Simulation summary

Calculations on CH3CHCH2 adsorbed on Ni-terminated δ-Ni2Si(100) (axes b < a < c) with optB88-vdW//rev-vdW-DF2 (remark: the same calculation in rev-vdW-DF2 missed its lab check on binding energies) yield an adsorption free energy in the harmonic approximation at 200 °C and 10 Pa of -0.09 eV, an adsorption free energy in the harmonic approximation at 300 °C and 10 Pa of 0.16 eV and an adsorption free energy in the harmonic approximation at 400 °C and 10 Pa of 0.42 eV. With optB88-vdW//rev-vdW-DF2, we obtain for HBr/Al3Ti(110) (Al-terminated) (remark: the same calculation in rev-vdW-DF2 missed its lab check on binding energies) an adsorption free energy in the harmonic approximation at 200 °C and 10 Pa of 0.68 eV, an adsorption free energy in the harmonic approximation at 300 °C and 10 Pa of 0.88 eV and an adsorption free energy in the harmonic approximation at 400 °C and 10 Pa of 1.08 eV. Calculations on SiCl(CH3)3 on the (110) surface of molybdenum with rev-vdW-DF2 (remark: this method missed its lab check on binding energies) yield an adsorption free energy in the harmonic approximation at 200 °C and 10 Pa of 0.50 eV, an adsorption free energy in the harmonic approximation at 300 °C and 10 Pa of 0.73 eV and an adsorption free energy in the harmonic approximation at 400 °C and 10 Pa of 0.96 eV. Calculations on NH3 on the (111) surface of rhodium with RPBE//rev-vdW-DF2 (remark: the same calculation in rev-vdW-DF2 missed its lab check on binding energies) yield an adsorption free energy in the harmonic approximation at 200 °C and 10 Pa of 0.55 eV, an adsorption free energy in the harmonic approximation at 300 °C and 10 Pa of 0.77 eV and an adsorption free energy in the harmonic approximation at 400 °C and 10 Pa of 0.98 eV. With rev-vdW-DF2, we obtain for H2 adsorbed on Si-terminated hexagonal MoSi2(10-11) (remark: this method missed its lab check on binding energies) an adsorption free energy in the harmonic approximation at 200 °C and 10 Pa of 0.62 eV, an adsorption free energy in the harmonic approximation at 300 °C and 10 Pa of 0.75 eV and an adsorption free energy in the harmonic approximation at 400 °C and 10 Pa of 0.87 eV. Calculations on SiCl2F2 adsorbed on Ru/Si-terminated CsCl-type RuSi(110) with r2SCAN+rVV10//rev-vdW-DF2 (remark: the same calculation in rev-vdW-DF2 missed its lab check on binding energies) yield an adsorption free energy in the harmonic approximation at 200 °C and 10 Pa of 0.78 eV, an adsorption free energy in the harmonic approximation at 300 °C and 10 Pa of 1.01 eV and an adsorption free energy in the harmonic approximation at 400 °C and 10 Pa of 1.25 eV. Calculations on NiCp(NO) adsorbed on Ni/Si-terminated NiSi(010) (axes b < a < c) with RPBE//rev-vdW-DF2 (remark: the same calculation in rev-vdW-DF2 missed its lab check on binding energies) yield an adsorption free energy in the harmonic approximation at 200 °C and 10 Pa of -0.01 eV, an adsorption free energy in the harmonic approximation at 300 °C and 10 Pa of 0.27 eV and an adsorption free energy in the harmonic approximation at 400 °C and 10 Pa of 0.54 eV. With r2SCAN+rVV10//rev-vdW-DF2, we obtain for adsorbed Al(CH3)3 on the Al-terminated γ-TiAl(110) surface (remark: the same calculation in rev-vdW-DF2 missed its lab check on binding energies; some starts fell apart, so it may be short-lived; the slab's lower magnetic state isn't used) an adsorption free energy in the harmonic approximation at 200 °C and 10 Pa of 0.16 eV, an adsorption free energy in the harmonic approximation at 300 °C and 10 Pa of 0.44 eV and an adsorption free energy in the harmonic approximation at 400 °C and 10 Pa of 0.71 eV. Calculations on Ir(MeCp)(chd) adsorbed on Ir(211) (chd: 1,3-cyclohexadiene) with optB88-vdW//rev-vdW-DF2 (remark: the same calculation in rev-vdW-DF2 missed its lab check on binding energies; some starts fell apart, so it may be short-lived) yield an adsorption free energy in the harmonic approximation at 200 °C and 10 Pa of -3.31 eV, an adsorption free energy in the harmonic approximation at 300 °C and 10 Pa of -2.99 eV and an adsorption free energy in the harmonic approximation at 400 °C and 10 Pa of -2.67 eV. Calculations on Al(C2H5)2F adsorbed on Al-terminated Al3Ta(110) with RPBE//rev-vdW-DF2 (remark: the same calculation in rev-vdW-DF2 missed its lab check on binding energies) yield an adsorption free energy in the harmonic approximation at 200 °C and 10 Pa of 0.77 eV, an adsorption free energy in the harmonic approximation at 300 °C and 10 Pa of 1.07 eV and an adsorption free energy in the harmonic approximation at 400 °C and 10 Pa of 1.36 eV. With rev-vdW-DF2, we obtain for CH2CCHCCH on Al/Ir-terminated IrAl(110) (remark: this method missed its lab check on binding energies) an adsorption free energy in the harmonic approximation at 200 °C and 10 Pa of -2.03 eV, an adsorption free energy in the harmonic approximation at 300 °C and 10 Pa of -1.70 eV and an adsorption free energy in the harmonic approximation at 400 °C and 10 Pa of -1.38 eV. Calculations on I adatom on Si-terminated Mo3Si(110) with rev-vdW-DF2 (remark: this method missed its lab check on binding energies) yield an adsorption free energy in the harmonic approximation at 200 °C and 10 Pa of -1.58 eV, an adsorption free energy in the harmonic approximation at 300 °C and 10 Pa of -1.38 eV and an adsorption free energy in the harmonic approximation at 400 °C and 10 Pa of -1.18 eV. Calculations on Al(CH3CH(CH2)CH3)2(acac)(ads) on CoAl(110) (Al/Co termination) (acac: acetylacetonate) with r2SCAN+rVV10//rev-vdW-DF2 (remark: the same calculation in rev-vdW-DF2 missed its lab check on binding energies; the slab's lower magnetic state isn't used) yield an adsorption free energy in the harmonic approximation at 200 °C and 10 Pa of -0.68 eV, an adsorption free energy in the harmonic approximation at 300 °C and 10 Pa of -0.32 eV and an adsorption free energy in the harmonic approximation at 400 °C and 10 Pa of 0.04 eV. With RPBE//rev-vdW-DF2, we obtain for SiH2Cl2/Mo5Si3(110) (Si-terminated) (remark: the same calculation in rev-vdW-DF2 missed its lab check on binding energies) an adsorption free energy in the harmonic approximation at 200 °C and 10 Pa of 0.76 eV, an adsorption free energy in the harmonic approximation at 300 °C and 10 Pa of 1.01 eV and an adsorption free energy in the harmonic approximation at 400 °C and 10 Pa of 1.26 eV. With rev-vdW-DF2, we obtain for CF4 on the (110) surface of tungsten (remark: this method missed its lab check on binding energies) an adsorption free energy in the harmonic approximation at 200 °C and 10 Pa of 0.90 eV, an adsorption free energy in the harmonic approximation at 300 °C and 10 Pa of 1.10 eV and an adsorption free energy in the harmonic approximation at 400 °C and 10 Pa of 1.30 eV. Calculations on Al(acac)I2 adsorbed on Al-terminated θ-CuAl2(001) (acac: acetylacetonate) with optB88-vdW//rev-vdW-DF2 (remark: the same calculation in rev-vdW-DF2 missed its lab check on binding energies; an adsorbate has partly split) yield an adsorption free energy in the harmonic approximation at 200 °C and 10 Pa of -0.91 eV, an adsorption free energy in the harmonic approximation at 300 °C and 10 Pa of -0.58 eV and an adsorption free energy in the harmonic approximation at 400 °C and 10 Pa of -0.26 eV. With r2SCAN+rVV10//rev-vdW-DF2, we obtain for adsorbed O2 on the Si-terminated (011) surface of MnP-type RhSi (axis convention b < a < c) (remark: the same calculation in rev-vdW-DF2 missed its lab check on binding energies) an adsorption free energy in the harmonic approximation at 200 °C and 10 Pa of -0.88 eV, an adsorption free energy in the harmonic approximation at 300 °C and 10 Pa of -0.64 eV and an adsorption free energy in the harmonic approximation at 400 °C and 10 Pa of -0.40 eV. With r2SCAN+rVV10//rev-vdW-DF2, we obtain for Al(Me-amd)(C2H5)2 adsorbed on Al/Sc-terminated Al3Sc(111) (Me-amd: N,N'-dimethylacetamidinate) (remark: the same calculation in rev-vdW-DF2 missed its lab check on binding energies) an adsorption free energy in the harmonic approximation at 200 °C and 10 Pa of 0.20 eV, an adsorption free energy in the harmonic approximation at 300 °C and 10 Pa of 0.55 eV and an adsorption free energy in the harmonic approximation at 400 °C and 10 Pa of 0.89 eV. Calculations on cyclo[CH2CH2CH2CHCH] adsorbed on Ru(10-15) with optB88-vdW//rev-vdW-DF2 (remark: the same calculation in rev-vdW-DF2 missed its lab check on binding energies) yield an adsorption free energy in the harmonic approximation at 200 °C and 10 Pa of -0.61 eV, an adsorption free energy in the harmonic approximation at 300 °C and 10 Pa of -0.34 eV and an adsorption free energy in the harmonic approximation at 400 °C and 10 Pa of -0.07 eV. With r2SCAN+rVV10//rev-vdW-DF2, we obtain for C2H6 adsorbate on IrSi(011) with Si termination, indexed with axes b < a < c (remark: the same calculation in rev-vdW-DF2 missed its lab check on binding energies) an adsorption free energy in the harmonic approximation at 200 °C and 10 Pa of 0.65 eV, an adsorption free energy in the harmonic approximation at 300 °C and 10 Pa of 0.83 eV and an adsorption free energy in the harmonic approximation at 400 °C and 10 Pa of 1.02 eV. With optB88-vdW//rev-vdW-DF2, we obtain for Ti(CH3CH(CH3)O)4 adsorbed on Si-terminated C49-TiSi2(021) (axes a < c < b) (remark: the same calculation in rev-vdW-DF2 missed its lab check on binding energies) an adsorption free energy in the harmonic approximation at 200 °C and 10 Pa of -0.28 eV, an adsorption free energy in the harmonic approximation at 300 °C and 10 Pa of 0.07 eV and an adsorption free energy in the harmonic approximation at 400 °C and 10 Pa of 0.42 eV. Calculations on HI adsorbed on Al/Ni-terminated NiAl(110) with optB88-vdW//rev-vdW-DF2 (remark: the same calculation in rev-vdW-DF2 missed its lab check on binding energies; some starts fell apart, so it may be short-lived) yield an adsorption free energy in the harmonic approximation at 200 °C and 10 Pa of 0.56 eV, an adsorption free energy in the harmonic approximation at 300 °C and 10 Pa of 0.76 eV and an adsorption free energy in the harmonic approximation at 400 °C and 10 Pa of 0.96 eV. Calculations on CuCl adsorbed on Cu(111) with optB88-vdW//rev-vdW-DF2 (remark: the same calculation in rev-vdW-DF2 missed its lab check on binding energies) yield an adsorption free energy in the harmonic approximation at 200 °C and 10 Pa of -1.29 eV, an adsorption free energy in the harmonic approximation at 300 °C and 10 Pa of -1.06 eV and an adsorption free energy in the harmonic approximation at 400 °C and 10 Pa of -0.83 eV. With r2SCAN+rVV10//rev-vdW-DF2, we obtain for C2H6 adsorbed on N/Ti-terminated TiN(100) (remark: the same calculation in rev-vdW-DF2 missed its lab check on binding energies) an adsorption free energy in the harmonic approximation at 200 °C and 10 Pa of 0.67 eV, an adsorption free energy in the harmonic approximation at 300 °C and 10 Pa of 0.86 eV and an adsorption free energy in the harmonic approximation at 400 °C and 10 Pa of 1.05 eV.